DFT results

[ωB97M-V/SMD//B3LYP-D4] the aqueous cleavage of the Si-O bond of SiF3-OSiH3 (a cluster model of SiO2) by acetic acid, 3 further explicit waters, etchant at 1 mol/L, associative path (remark: this method missed its lab check): electronic energy of the adduct (third intermediate) referenced to the infinitely separated reactants = -33.3 kJ/mol, E_elec rel. to isolated reactants (TS4, Si-O breaking) = -11.6 kJ/mol, electronic energy change from the isolated reactants to the product complex = -33.0 kJ/mol
[ωB97M-V/SMD//B3LYP-D4] the aqueous oxidation of the Si-Si bond of SiF3-SiF3 (a cluster model of silicon) by H2O2, 3 further explicit waters, etchant at 1 mol/L, multistep oxidation (remark: this method missed its lab check): electronic energy of the adduct (third intermediate) referenced to the infinitely separated reactants = -79.6 kJ/mol, electronic energy of the fourth transition state relative to the separated reactants (Si-O forms and H transfer) = -66.1 kJ/mol, electronic energy of the fourth intermediate (an adduct) with respect to the isolated reactants = -77.2 kJ/mol, hydrogen-transfer TS5 electronic energy relative to separated reactants = -63.5 kJ/mol, electronic energy of the 5th intermediate (adduct) minus the sum of the electronic energies of the isolated reactants = -72.1 kJ/mol, electronic energy of the sixth intermediate relative to the separated reactants (adduct) = -69.4 kJ/mol